{"formula": "thermal ALD of TiSi2 on Si/Ti-terminated C54-TiSi2(131) (axes a < b < c) from Ti(N(CH3)2)4, then SiCl4, then H2", "case": "doses: 10 Pa for 2 s then 100 Pa for 10 s then 100 Pa for 10 s, with 5 s purges", "xc": "a mean-field microkinetic model on optB88-vdW//rev-vdW-DF2 (worse than guessing on published processes)", "remark": "this model missed its lab check; the model has no sink for the precursor's carbon, so any that stays limits growth; saturation is unsure, as dense layers rebuild the surface; no growth of TiSi2, with solid TiN favoured; that may be false, as this functional puts deposition too far uphill", "net growth per cycle (GPC) of Si at 100 °C [atoms/nm²]": 0.00, "net growth per cycle (GPC) of Ti at 100 °C [atoms/nm²]": 0.00, "net growth per cycle (GPC) of Si at 200 °C [atoms/nm²]": 0.0058, "net growth per cycle (GPC) of Ti at 200 °C [atoms/nm²]": 0.00}